Computed values

Fe2Co9Pd [P3m1], -1% uniaxial strain along [0001]; PBEsol; net magnetization: 1.62 μB per atom
MnAl (manganese aluminum) [No. 221], tetrahedral spin order; PBEsol; net magnetization: 0.00 μB per atom
Ti5Cu6Al [No. 71], -0.8% (010) biaxial strain; PBEsol; net magnetization: 0.30 μB per atom
Sc3Co2Zn [P4/mmm]; HISS; net magnetization: 0.12 μB per atom
RaCr2Bi2 [No. 139]; PBEsol (remark: not the ground state); net magnetization: 1.59 μB per atom
FeZrF6 [No. 225]; v2-sregTM; net magnetization: 0.50 μB per atom
Nb2Cu3Al [No. 194]; LDA; net magnetization: 0.00 μB per atom
Co2Pt2PdNi [P4mm], +1.5% biaxial strain in the (001) plane, other dimensions held; r2SCAN; net magnetization: 1.04 μB per atom
IrCo6Ni5 [Cmmm], +1.5% uniaxial strain along [001]; PBEsol; net magnetization: 1.15 μB per atom
Ru3Cu4Co [No. 38], constrained to the Ru3Rh4Co lattice; PBEsol; net magnetization: 0.36 μB per atom
AgCo4 [No. 87], +1.5% (001) biaxial strain; PBEsol; net magnetization: 1.31 μB per atom
Ti5Co4Ag [No. 123], +1.5% [110] uniaxial strain; PBEsol (remark: doubtful); net magnetization: 0.25 μB per atom
BaCo2Ge [No. 194], 1.5 GPa; LDA (remark: doubtful); net magnetization: 0.25 μB per atom
NiCoPd3Al [No. 187], constrained to the NiAuPd3Al lattice; PBEsol; net magnetization: 0.42 μB per atom
Sr3CoZnO6 [R-3c], spins ferromagnetic; EV93; net magnetization: 0.09 μB per atom
MnCu4Al5 [No. 123], -0.75% (100) biaxial strain; PBEsol; net magnetization: 0.10 μB per atom
Mg2CdCo2O5 [No. 1]; r2SCAN; net magnetization: 0.00 μB per atom
CeAuGe [No. 186], -2.4% (11-20) biaxial strain, out-of-plane dimension fixed; r2SCAN; net magnetization: 0.33 μB per atom
Fe3Ni [No. 123]; WC; net magnetization: 2.12 μB per atom
Co2AlSi [No. 225], opposite spins on successive (111) layers; OFR2; net magnetization: 0.00 μB per atom
CrCo2Ge [No. 123]; MS-B86bl; net magnetization: 1.00 μB per atom
CoPd3In2 [No. 8], constrained to the CoCu3In2 lattice; r2SCAN; net magnetization: 0.27 μB per atom
Fe4Ni [No. 87]; OFR2; net magnetization: 2.22 μB per atom; vs measured: Fe0.8Ni0.2 (alloy): saturation moment per atom 2.22 μB
Fe2Co2Al3Si [No. 123], P4/mmm ordering, 17% unlike pairs; PBEsol (remark: doubtful); net magnetization: 0.04 μB per atom
CuSnO2 [No. 12], -4.5% (010) biaxial strain; r²SCAN+D3(BJ); net magnetization: 0.00 μB per atom
Pr2Zr2O5S2 [No. 139], 5 GPa; PBEsol; net magnetization: 0.36 μB per atom
MnGeS3 [Cmcm]; r2SCAN; net magnetization: 0.72 μB per atom
VMn2Ge [No. 123], +1.2% (100) biaxial strain; OFR2 (remark: doubtful); net magnetization: 0.25 μB per atom
Fe2CoAlC [P4/mmm], at 6 GPa; OFR2; net magnetization: 0.39 μB per atom
CrSi (chromium monosilicide) [No. 221]; LDA; net magnetization: 0.29 μB per atom
Mn2CoNi9 [No. 123]; AM05+SOC; net magnetization: 1.16 μB per atom
V3Se2Te4 [No. 156], constrained to the Mo3Se2Te4 lattice; LDA (remark: doubtful: the smearing may have much effect on the result); net magnetization: 0.13 μB per atom